Computed values

Task: estimate the hybrid DFT (HSE06) result for the (111) surface of MnMgY2O6 (C2/m) (outermost layer O, subsurface O and O, from the bulk band edges).
Answer: electron affinity 3.13 eV

Task: estimate the hybrid DFT (HSE06) result for the (001) surface of GaIn2Cu3Se6 (C2) (outermost layer CuSe, subsurface Ga, from the bulk band edges).
Answer: electron affinity 4.66 eV